DD-PBE0 on HSE06 geometries predicts that the Be-Sc pair (BeAl–ScAl) in wurtzite AlN (charge 0, spin 1/2, about C1 symmetry, nucleus: N with 4 Al at 1.89 to 1.90 Å, 2.87 Å from the atom with the most spin) has a ¹⁴N isotropic hyperfine coupling constant of 3.81 MHz, a ¹⁴N anisotropic hyperfine constant b (A∥ = a + 2b) of 2.57 MHz, a C_Q(¹⁴N) of 0.17 MHz and a spin density integrated over the atom's Voronoi cell of 0.044 electrons.